Calculations on F_O in low-density a-InGaZnO<sub>4</sub> (5.24 g/cm³) (O site originally coordinated by Zn (2.00 Å) and two In (2.04 and 2.05 Å)) with DFT-r2SCAN (remark: a learned potential made the glass; not checked against measurements; one site in one model; in a larger cell the conduction band may take its electrons) yield a transition level below conduction band (+1/-1) of -0.71 eV.